According to PBEsol ΔSCF on r2SCAN+rVV10 geometries, a Cl atom (in ClMoO2; bonded to Mo) of the adsorbed product of the step Si-H* + MoO2Cl2 → Si-MoO2Cl* + HCl on Si(100)-(2×1), with one H on each dimer atom (coverage 0.85 per nm²) (remark: not checked against measurements; the product may have lower forms; less sure, as electrons probably drifted into a level that the hole pulls down) has a core-level Cl 2p3/2 binding-energy shift (relative to Cl bonded to Mo in gaseous MoO2Cl2) of -2.60 eV.
According to harmonic transition-state theory on optB88-vdW//rev-vdW-DF2, the elementary step C₂H₄* + * → CH₂CH* + H* on Mo(321) (remark: the same calculation in rev-vdW-DF2 missed its lab check on barriers) has a log10 of the forward rate constant in s⁻¹ (200 °C) of 8.1, a log10 of the forward rate constant in s⁻¹ (300 °C) of 9.1, a log10 of the forward rate constant in s⁻¹ (400 °C) of 9.8, a log10 of the backward rate constant in s⁻¹ (300 °C, per site at unit coverages) of 3.7 and a log10 of the reaction probability per collision from the gas (300 °C) of 0.0.